Computed values

| Compound | Case | Functional | Remark | Initial-state Zn 1s binding-energy shift (relative to its element's mean in the defect-free film) [eV] | Initial-state Zn 1s binding-energy shift (relative to the same atom without the defect) [eV] |
|---|---|---|---|---|---|
| amorphous form of InGaZnO<sub>4</sub> | Zn atom (bonded to 4 O; 3.32 Å from the defect) at interstitial H (charge -1; as H on metal; nearest metals Zn at 1.7 Å, Zn at 1.7 Å, Zn at 2.6 Å, Zn at 2.8 Å and Zn at 3.3 Å) | r²SCAN | not checked against measurements; a learned potential made the glass; usually not the lowest form at this charge; includes a lasting rearrangement of the glass; without the cell's charged background, about 0.2 eV higher per unit of positive charge; with the core hole its sign may differ | 0.08 | 0.00 |
| amorphous In-Ga-Zn oxide (In:Ga:Zn = 1:3:2) | Zn atom (bonded to 4 O; 3.76 Å from the defect) at interstitial H (charge +1; as a hydroxyl; nearest metals Ga at 2.5 Å, In at 2.6 Å, Zn at 2.7 Å, Ga at 2.9 Å and Ga at 3.3 Å) | r²SCAN | not checked against measurements; a learned potential made the glass; without the cell's charged background, about 0.2 eV higher per unit of positive charge; with the core hole its sign may differ | -0.13 | 0.10 |
| amorphous 5:1:3 indium-gallium-zinc oxide | Zn atom (bonded to 4 O; 3.58 Å from the defect) at an O vacancy (charge +2; the missing O was bonded to 1 In, 1 Ga and 2 Zn; nearest metals Zn at 2.0 Å, Zn at 2.3 Å, In at 2.6 Å, Ga at 2.9 Å and Ga at 3.2 Å) | r²SCAN | not checked against measurements; a learned potential made the glass; includes a lasting rearrangement of the glass; without the cell's charged background, about 0.2 eV higher per unit of positive charge; with the core hole its sign may differ | 0.36 | 0.16 |
| amorphous Ga-Zn oxide (Ga:Zn = 1:5) | Zn atom (bonded to 4 O; 3.52 Å from the defect) at an O vacancy holding one H (charge +1; as H on metal; the missing O was bonded to 4 Zn; nearest metals Zn at 1.8 Å, Zn at 1.9 Å, Zn at 1.9 Å, Zn at 2.7 Å and Ga at 3.8 Å) | r²SCAN | not checked against measurements; a learned potential made the glass; without the cell's charged background, about 0.2 eV higher per unit of positive charge; with the core hole its sign may differ | -0.03 | 0.07 |
| amorphous oxide of In and Zn in the atomic ratio 1:3 | Zn atom (bonded to 4 O; 2.39 Å from the defect) at interstitial H (charge +1; as a hydroxyl; nearest metals Zn at 2.4 Å, Zn at 2.4 Å, Zn at 2.5 Å, Zn at 2.9 Å and Zn at 2.9 Å) | r²SCAN | not checked against measurements; a learned potential made the glass; without the cell's charged background, about 0.2 eV higher per unit of positive charge; with the core hole its sign may differ | 0.19 | 0.37 |
| amorphous In-Ga-Zn oxide (In:Ga:Zn = 1:3:6) | Zn atom (bonded to 4 O; to 3 O without the defect; 3.98 Å from the defect) at an O vacancy (charge 0; the missing O was bonded to 1 Ga and 3 Zn; nearest metals Zn at 1.4 Å, Zn at 1.6 Å, Zn at 2.0 Å, Ga at 2.5 Å and Zn at 2.9 Å) | r²SCAN | not checked against measurements; a learned potential made the glass; with the core hole its sign may differ | -0.08 | -0.36 |